crystal; symmetry; functional; result
La2YGaC; #123; r²SCAN; "interband ε2 (0.5 eV) 29; interband ε2 (0.75 eV) 23; interband ε2 (1 eV) 22; interband ε2 (1.25 eV) 25; interband ε2 (1.5 eV) 24; interband ε2 (2 eV) 17"
Hf2Zr2Ni2In5; #10; r²SCAN; "mean Bader charge (Hf) 1.41 e; mean Bader charge (Zr) 1.28 e; mean Bader charge (Ni) -1.34 e; mean Bader charge (In) -0.54 e"